First-principles data

We ran PBEsol on VIr2Ga (Fm-3m) (remark: doubtful: the cell is unstable against strain in DFT) and found that its elastic constant C11 is 151.8 GPa, its elastic constant C12 is 316.4 GPa and its elastic constant C44 is 99.72 GPa.
When Ta2Zr2VN5 (P-6m2) (on the lattice of Ta2Nb2VN5) is calculated with LDA, the density of states within about 0.2 eV of the Fermi energy is 0.377 states/eV per atom.
Experimentally, Zn2SiO4 (willemite, R-3) has a band gap of 5.4 eV. When Zn2SiO4 (I-42m) is calculated with r2SCAN0, the theoretical bandgap energy is 5.71 eV.
When HgMg3S2Se2 (Pmm2) is calculated with BLYP, the theoretical bandgap energy is 1.41 eV.